compound  symmetry  system  functional  γ_surf [J/m2]
SrAg2Sn2(100)  I4/mmm, no. 139  thickness t = 6.9 Å  DFT-LDA  0.94
CuPt-ordered In0.5Ga0.5P(11-20)  -  thickness t = 4.1 Å  PET-OMAD-S+D3(BJ) (machine-learned potential)  0.87